DFT results

Task: estimate the HSE result for a neutral interstitial He atom in Cu1 F6 Li1 Sr1 in P312 (27-atom cell, from the pure elements).
Answer: defect formation enthalpy ΔH<sub>f</sub> 0.4 eV

Q: What does HSE give for a neutral O vacancy in actinium oxybromide in P4/nmm (24-atom cell, from the pure elements) (remark: doubtful: it includes the strain energy of another functional's geometry)?
A: The defect formation enthalpy ΔH<sub>f</sub> is 6.7 eV.

Q: What does r²SCAN give for a neutral Zr-on-Ge antisite in Zr4GeP2 in P21/m (28-atom cell, from the pure elements)?
A: The defect formation enthalpy ΔH<sub>f</sub> is 3.7 eV.

Q: What does GGA-PBEsol give for neutral antisite Al on the Sb sublattice (site 4 of 4) in Al1 In6 Sb7 in Imm2 (28-atom cell, from the pure elements) (remark: doubtful)?
A: The defect formation enthalpy ΔH<sub>f</sub> is 1.9 eV.